- Cd3ZnSe4 (P21), under uniaxial strain of +0.5% in the [001] direction: Stillinger-Weber (force field) energy difference ΔE with respect to the unstrained lattice 0.163 meV per atom, longitudinal stress in uniaxial tension (+) or compression (−) 0.390 GPa
- Ga5P2As3 (Cm), under uniaxial strain of +3% in the [100] direction: GFN1-xTB (tight binding) energy difference ΔE with respect to the unstrained lattice 6.326 meV per atom, longitudinal stress in uniaxial tension (+) or compression (−) 2.861 GPa
- ZnO, +2.4% [0001] uniaxial strain, lateral dimensions fixed: DFT-LDA energy difference ΔE with respect to the unstrained lattice 4.744 meV per atom, longitudinal stress in uniaxial tension (+) or compression (−) 5.606 GPa
- C (R-3m), +0.5% uniaxial strain along [11-20]: rVV10 energy difference ΔE with respect to the unstrained lattice 0.695 meV per atom, longitudinal stress in uniaxial tension (+) or compression (−) 4.909 GPa
- Ge2SiC (P3m1), biaxial ε_∥ = -1.5%, (0001) plane: PET-MAD-S 1.6 (machine-learned potential) energy difference ΔE with respect to the unstrained lattice 5.031 meV per atom, average of the two in-plane principal stresses (tension taken as positive) -3.321 GPa
- CoFe (P-6m2), (0001) plane strained biaxially by -1.5%, remaining dimensions unchanged: MEAM (force field) energy difference ΔE with respect to the unstrained lattice 7.519 meV per atom, average of the two in-plane principal stresses (tension taken as positive) -7.316 GPa
- In2TeS (Fmmm), biaxial ε_∥ = +0.8%, (001) plane: GGA-PBEsol energy difference ΔE with respect to the unstrained lattice 0.425 meV per atom, average of the two in-plane principal stresses (tension taken as positive) 0.468 GPa
- SnGe3 (R3m), [0001]–[1-100] shear strain: +3%: PET-OMat-S (machine-learned potential) energy difference ΔE with respect to the unstrained lattice 1.915 meV per atom, τ 0.786 GPa